An O atom (neighbours Ga at 1.89 Å (which has 4 O), Ga at 1.91 Å (4 O), Ga at 1.96 Å (5 O); 2.47 Å from the defect) at an O vacancy (charge +2; the missing O was bonded to 3 Ga; nearest metals Ga at 2.2 Å, Ga at 2.2 Å, Ga at 2.8 Å, Ga at 3.3 Å and Zn at 3.4 Å) in non-crystalline Ga-Zn oxide of metal composition Ga:Zn = 2:1 was studied in HSE06 on r²SCAN geometries (remark: such values missed their lab check; a learned potential made the glass; includes a lasting rearrangement of the glass; the sign means little, as η is near 1), where its C_Q (e²qQ/h) of ¹⁷O equals 5.43 MHz and its ηQ equals 0.83.
Within HSE06 on r²SCAN geometries, an O atom (bonded to 1 In and 3 Zn; 3.23 Å from the defect) at an O vacancy (charge 0; the missing O was bonded to 3 In and 1 Zn; nearest metals Zn at 1.6 Å, In at 1.9 Å, In at 2.5 Å, In at 2.9 Å and In at 3.1 Å) in a-In–Ga–Zn–O with cation ratio In:Ga:Zn = 3:1:2 (remark: such values missed their lab check; a learned potential made the glass; it may ionize in a larger cell) is found to have a C_Q (e²qQ/h) of ¹⁷O of 2.09 MHz.
An O atom (bonded to 2 In, 1 Ga and 1 Zn at 1.84 to 2.38 Å) in low-density a-InGaZnO4 (ρ = 5.53 g/cm³) (sample 7, generated by quenching, no defect introduced) was studied in r²SCAN with semicore states (remark: such values missed their lab check; a learned potential made the glass), where its C_Q (e²qQ/h) of ¹⁷O equals -2.63 MHz.
Within LAK on r²SCAN geometries, an O atom (bonded to 2 In and 1 Ga; 2.40 Å from the defect) at an O vacancy (charge 0; the missing O was bonded to 3 Ga; nearest metals Ga at 1.6 Å, Ga at 1.8 Å, Ga at 2.4 Å, Zn at 2.7 Å and Ga at 3.5 Å) in a-In–Ga–Zn–O with cation ratio In:Ga:Zn = 1:2:1 (remark: such values missed their lab check; a learned potential made the glass) is found to have a C_Q (e²qQ/h) of ¹⁷O of 4.66 MHz.
Within HSE06 on r²SCAN geometries, an O atom (bonded to 4 Zn; 3.95 Å from the defect) at an O vacancy (charge +2; the missing O was bonded to 1 In and 3 Zn; nearest metals Zn at 1.7 Å, In at 2.0 Å, Zn at 2.6 Å, Zn at 3.1 Å and Zn at 3.2 Å) in non-crystalline In-Zn oxide of metal composition In:Zn = 1:3 (remark: such values missed their lab check; a learned potential made the glass) is found to have a C_Q (e²qQ/h) of ¹⁷O of 2.27 MHz.
An O atom (bonded to 1 In, 1 Ga and 2 Zn; 2.59 Å from the defect) at an O vacancy holding one H (charge -1; as H on metal; the missing O was bonded to 1 Ga and 2 Zn; nearest metals In at 1.6 Å, In at 1.8 Å, Zn at 1.9 Å, Zn at 3.5 Å and In at 3.6 Å) in a-In–Ga–Zn–O with cation ratio In:Ga:Zn = 5:1:3 was studied in HSE06 on r²SCAN geometries (remark: such values missed their lab check; a learned potential made the glass; it may ionize in a larger cell; metals trap two of the electrons, and in HSE06 such forms are almost never as stable as charge +1), where its C_Q (e²qQ/h) of ¹⁷O equals -2.00 MHz.
Within r2SCAN meta-GGA, an O atom (bonded to 1 In and 2 Ga; to 2 In and 2 Ga without the defect; 2.83 Å from the defect) at an O vacancy (charge 0; the missing O was bonded to 2 In and 1 Ga; nearest metals Ga at 1.5 Å, In at 1.7 Å, In at 2.7 Å, Ga at 3.1 Å and Ga at 3.2 Å) in amorphous In-Ga oxide (In:Ga = 1:1) (remark: such values missed their lab check; a learned potential made the glass) is found to have a C_Q (e²qQ/h) of ¹⁷O of 4.47 MHz and a ηQ of 0.09.
Within HSE06 on r²SCAN geometries, an O atom (bonded to 3 In and 1 Zn; to 2 In and 1 Zn without the defect; 3.49 Å from the defect) at interstitial H (charge +1; as a hydroxyl; nearest metals In at 2.6 Å, In at 2.6 Å, In at 2.7 Å, In at 2.8 Å and In at 2.8 Å) in non-crystalline In-Zn oxide of metal composition In:Zn = 1:1 (remark: such values missed their lab check; a learned potential made the glass; includes a lasting rearrangement of the glass) is found to have a C_Q (e²qQ/h) of ¹⁷O of 2.80 MHz.
An O atom (bonded to 3 Ga; 3.70 Å from the defect) at an O vacancy (charge +2; the missing O was bonded to 3 Ga; nearest metals Ga at 2.2 Å, Ga at 2.4 Å, Ga at 2.7 Å, Ga at 3.4 Å and Ga at 3.5 Å) in Ga2O3 in the amorphous state was studied in r2SCAN meta-GGA (remark: such values missed their lab check; a learned potential made the glass), where its C_Q (e²qQ/h) of ¹⁷O equals 6.76 MHz and its ηQ equals 0.27.
An O atom (bonded to 1 Ga and 3 Zn; 2.82 Å from the defect) at an O vacancy holding one H (charge +1; as H on metal; the missing O was bonded to 2 Ga and 1 Zn; nearest metals Ga at 1.7 Å, Ga at 1.9 Å, Zn at 2.0 Å, In at 3.2 Å and Zn at 3.4 Å) in a-In–Ga–Zn–O with cation ratio In:Ga:Zn = 1:1:2 was studied in r2SCAN meta-GGA (remark: such values missed their lab check; a learned potential made the glass), where its C_Q (e²qQ/h) of ¹⁷O equals 2.50 MHz and its ηQ equals 0.76.
Within r²SCAN with semicore states, an O atom (bonded to 3 In at 2.03 to 2.07 Å) (the lower in coupling of 2 such) in In2O3 in the amorphous state (sample 2, generated by quenching, no defect introduced) (remark: such values missed their lab check; a learned potential made the glass) is found to have a C_Q (e²qQ/h) of ¹⁷O of 4.72 MHz.
Within LAK on r²SCAN geometries, an O atom (bonded to 3 In and 1 Zn; 2.96 Å from the defect) at an O vacancy holding one H (charge -1; as H on metal; the missing O was bonded to 3 In and 1 Zn; nearest metals Ga at 1.7 Å, In at 1.7 Å, In at 2.5 Å, In at 2.9 Å and Zn at 3.2 Å) in a-In–Ga–Zn–O with cation ratio In:Ga:Zn = 4:1:1 (remark: such values missed their lab check; a learned potential made the glass; metals trap two of the electrons, and in HSE06 such forms are almost never as stable as charge +1) is found to have a C_Q (e²qQ/h) of ¹⁷O of 1.87 MHz.
Within HSE06 on r²SCAN geometries, an O atom (bonded to 3 Ga and 1 Zn at 1.88 to 2.16 Å) in non-crystalline Ga-Zn oxide of metal composition Ga:Zn = 5:1 (sample 1, generated by quenching, no defect introduced) (remark: such values missed their lab check; a learned potential made the glass) is found to have a C_Q (e²qQ/h) of ¹⁷O of 2.94 MHz.
An O atom (bonded to 3 In and 1 Ga; 3.57 Å from the defect) at interstitial H (charge +1; as a hydroxyl; nearest metals In at 2.6 Å, In at 2.7 Å, In at 2.8 Å, Ga at 2.9 Å and In at 3.5 Å) in non-crystalline In-Ga oxide of metal composition In:Ga = 3:1 was studied in LAK on r²SCAN geometries (remark: such values missed their lab check; a learned potential made the glass; the sign means little, as η is near 1), where its C_Q (e²qQ/h) of ¹⁷O equals -2.28 MHz.
An O atom (bonded to 1 In, 1 Ga and 2 Zn at 1.86 to 2.28 Å) in a-In–Ga–Zn–O with cation ratio In:Ga:Zn = 1:1:4 (sample 4, generated by quenching, no defect introduced) was studied in r2SCAN meta-GGA (remark: such values missed their lab check; a learned potential made the glass), where its C_Q (e²qQ/h) of ¹⁷O equals -2.09 MHz and its ηQ equals 0.64.
Within LAK on r²SCAN geometries, an O atom (bonded to 1 Ga and 2 Zn at 1.83 to 1.95 Å) in a-In–Ga–Zn–O with cation ratio In:Ga:Zn = 1:3:6 (sample 3, generated by quenching, no defect introduced) (remark: such values missed their lab check; a learned potential made the glass) is found to have a C_Q (e²qQ/h) of ¹⁷O of 4.18 MHz.